ordered Ga<sub>0.5</sub>Al<sub>0.5</sub>N [Cm, No. 8], C<sub>N</sub> (site 4 of 6), 1 in 18 by MACE-MPA-0+D3(BJ) (machine-learned potential) -> substitution energy E<sub>sub</sub> 3.36 eV
Ba<sub>5</sub>Si<sub>3</sub> [P4/ncc, No. 130], Ga<sub>Si</sub> (next to 1 Si), 1 in 12 by GGA-PBEsol -> substitution energy E<sub>sub</sub> 0.31 eV
VMoB<sub>4</sub> [Pmmm, No. 47], Ti<sub>V</sub>, 1 in 4 by GGA-PBEsol -> substitution energy E<sub>sub</sub> -1.22 eV
Cd3Hg3SSe5 [P3m1], Br substituting for Se (site 3 of 5), 1 in 15 by GGA-PBEsol -> substitution energy E<sub>sub</sub> 0.09 eV
Ga<sub>5</sub>Al<sub>2</sub>PAs<sub>6</sub> [Cm, No. 8], Si<sub>Al</sub> (site 2 of 2), 1 in 6 by PET-OMat-S (machine-learned potential) -> substitution energy E<sub>sub</sub> 1.29 eV
ordered Cd<sub>0.25</sub>Mg<sub>0.5</sub>Zn<sub>0.25</sub>O [Amm2, No. 38], In<sub>Zn</sub>, 1 in 4 by LDA (remark: doubtful: it includes the strain energy of another functional's geometry) -> substitution energy E<sub>sub</sub> 0.42 eV
Ga<sub>4</sub>Al<sub>2</sub>As<sub>5</sub>N [Pm, No. 6], Ge<sub>Ga</sub> (site 2 of 4), 1 in 8 by GGA-PBE (remark: doubtful: it includes the strain energy of another functional's geometry) -> substitution energy E<sub>sub</sub> 0.77 eV
ordered Hf<sub>0.5</sub>Ti<sub>0.5</sub>C [R-3m, No. 166], Ta<sub>Ti</sub>, 1 in 7 by LDA -> substitution energy E<sub>sub</sub> -0.18 eV
Ge3Hf3N8 [P-6], Bi substituting for Ge, 1 in 6 by PET-OMat-S (machine-learned potential) -> substitution energy E<sub>sub</sub> 2.94 eV
VMoN<sub>2</sub> [P-6m2, No. 187], Sn<sub>Mo</sub>, 1 in 8 by MACE-MPA-0 (machine-learned potential) -> substitution energy E<sub>sub</sub> 4.20 eV
ThGa<sub>2</sub> [P6/mmm, No. 191], Y<sub>Th</sub>, 1 in 8 by MACE-MPA-0 (machine-learned potential) -> substitution energy E<sub>sub</sub> -0.01 eV
antifluorite Mg2Ge [Fm-3m], Sb substituting for Ge, 1 in 8 by MACE-MPA-0 (machine-learned potential) -> substitution energy E<sub>sub</sub> -0.05 eV